DFT results

rhombohedral CdCa2SeO6 (R-3) was studied in PBEsol, where its bulk modulus equals 126 GPa.

Within DSH, trigonal S (P3221) (-0.75% strain applied along the [0001] axis) is found to have a calculated smallest direct gap of 4.445 eV.

Er2BiS2 (I4/mmm) was studied in LDA, where its magnetic moment equals 1.07 μB/atom.

rhombohedral AlIn3PAs3 (R3m) (-1.5% strain applied along the [1-100] axis) was studied in r²SCAN, where its lowest optical phonon at the zone centre (negative if imaginary) equals 38.16 cm⁻¹.

Within PBEsol, orthorhombic SnGaBa2 (Amm2) is found to have a lowest optical phonon at the zone centre (negative if imaginary) of 58.43 cm⁻¹.

Within LDA, monoclinic SnBr2I2 (C2/c) is found to have a volume of 36.9 Å³/atom.

Within HSE06, TiTa2SiC4 (P3m1) is found to have a calculated band gap of 0.00 eV.

triclinic AlRbBr5Cl (P1) was studied in PBEsol, where its shear modulus (Hill average) equals 2.54 GPa, its Young's modulus (Hill average) equals 6.57 GPa, its highest zone-centre vibration of the computed cell equals 474.0 cm⁻¹, its energy of mixing from RbAlBr6 and RbAlCl6 in the P1 structure equals -20.57 meV/atom, its Poisson's ratio (Hill average) equals 0.293 and its longitudinal speed of sound in a polycrystal equals 1.685 km/s.

trigonal La2Cs2SSe3 (P3m1) (biaxial ε_∥ = -0.75%, (0001) plane) was studied in PBEsol, where its volume equals 33.6 Å³/atom.

Within MS-B86bl, rhombohedral GaVO3 (R-3) (remark: doubtful: it includes the strain energy of another functional's geometry) is found to have a formation energy of -1.99 eV/atom.

Within HISS, BaCu2BP (I4mm) is found to have a density of states within about 0.2 eV of the Fermi level of 0.311 states/eV per atom.

cubic CrO2 (Fm-3m) (lattice parameters set to WO2 values) was studied in HSE06, where its lowest optical phonon at the zone centre (negative if imaginary) equals 218.7 cm⁻¹.